compound  case  method  remark  result
reaction Ir(CH2CHCHCH2)(Cp)* + O* → Ir(cyclo[CCHCHCHCH])(CH2CHCHCH2)* + OH* on Ir(211) precovered with 7.7 O per nm²  simulation cell of 1.82 nm² in the surface plane  harmonic transition-state theory on RPBE//rev-vdW-DF2  may be too fast, as any rise to the separated fragments isn't counted  log10 k_fwd (s⁻¹ per site, unit coverages) at 200 °C 2.1; log10 k_fwd (s⁻¹ per site, unit coverages) at 300 °C 3.9; log10 k_fwd (s⁻¹ per site, unit coverages) at 400 °C 5.1
reaction Ni(CH2CHCH2)(Cp)* → Ni(Cp)* + CH2CHCH2* on Si-terminated NiSi2(111) precovered with 2.6 N(CH3)2 per nm²  simulation cell of 1.15 nm² in the surface plane  harmonic transition-state theory on rev-vdW-DF2  this method missed its lab check on clean surfaces' barriers; may be too fast, as any rise to the separated fragments isn't counted  log10 k_fwd (s⁻¹) at 200 °C 10.2; log10 k_fwd (s⁻¹) at 300 °C 10.8; log10 k_fwd (s⁻¹) at 400 °C 11.2; log10 of the reactive sticking coefficient at 300 °C, neglecting site blocking by the layer 0.0
CH₃C(C)C(CH)CH₃(a) → CH₃C(C)C(C)CH₃(a) + H(a) on RuAl(110)-Al/Ru  -  harmonic transition-state theory on rev-vdW-DF2  this method missed its lab check on barriers  log10 k_fwd (s⁻¹) at 200 °C 12.3; log10 k_fwd (s⁻¹) at 300 °C 12.5; log10 k_fwd (s⁻¹) at 400 °C 12.7; log10 of the backward rate constant in site⁻¹ s⁻¹ at 300 °C and unit coverages 8.8
reaction Ru(C6H6)(chd)* → Ru(chd)* + C6H6* on Ru(10-15) precovered with 5.9 O per nm²  1.69 nm² cell, chd: 1,3-cyclohexadiene  harmonic transition-state theory on rev-vdW-DF2  this method missed its lab check on clean surfaces' barriers; the layer rearranges into a higher form than its reference, and a lower one may exist; an adsorbate's ring lies on the surface, and has nearly left its metal; the search may have missed a lower arrangement of the layer; may be too fast, as any rise to the separated fragments isn't counted  log10 k_fwd (s⁻¹) at 200 °C 9.7; log10 k_fwd (s⁻¹) at 300 °C 10.3; log10 k_fwd (s⁻¹) at 400 °C 10.7
HCHO* → HCO* + H* step on the (101) face of Al/Cu-terminated θ-CuAl₂  -  harmonic transition-state theory on RPBE//rev-vdW-DF2  -  log10 k_fwd (s⁻¹) at 200 °C 3.9; log10 k_fwd (s⁻¹) at 300 °C 5.5; log10 k_fwd (s⁻¹) at 400 °C 6.7; log10 of the reactive sticking coefficient at 300 °C -4.4
decomposition of CH₃CHCH* into CH₂CHCH* and H* over Ni/Si-terminated NiSi(010) (lattice constants ordered b < a < c)  -  harmonic transition-state theory on rev-vdW-DF2  this method missed its lab check on barriers  log10 k_fwd (s⁻¹) at 200 °C 4.2; log10 k_fwd (s⁻¹) at 300 °C 5.6; log10 k_fwd (s⁻¹) at 400 °C 6.6; log10 of the backward rate constant in site⁻¹ s⁻¹ at 300 °C and unit coverages 4.6
the reaction Si2H6* → SiH3SiH2* + H* on Si-terminated tetragonal MoSi2(112) precovered with 16.9 F per nm²  1.24 nm² cell  harmonic transition-state theory on rev-vdW-DF2  this method missed its lab check on clean surfaces' barriers; the surface itself rearranges; the layer has a lower arrangement that the search missed; the layer rearranges into a higher form than its reference, and a lower one may exist; may include a further rebuilding of the surface  log10 k_fwd (s⁻¹) at 200 °C -2.1; log10 k_fwd (s⁻¹) at 300 °C 0.2; log10 k_fwd (s⁻¹) at 400 °C 1.8
Al(N(CH₃)₂)3* → Al(N(CH₃)₂)2* + N(CH₃)₂* over NiAl(110), Al/Ni-terminated, at 8.5 preadsorbed CO per nm²  simulation cell of 1.64 nm² in the surface plane  harmonic transition-state theory on optB88-vdW//rev-vdW-DF2  the same calculation in rev-vdW-DF2 missed its lab check on clean surfaces' barriers; the surface itself rearranges; may be too fast, as any rise to the separated fragments isn't counted  log10 k_fwd (s⁻¹) at 200 °C 1.8; log10 k_fwd (s⁻¹) at 300 °C 3.2; log10 k_fwd (s⁻¹) at 400 °C 4.2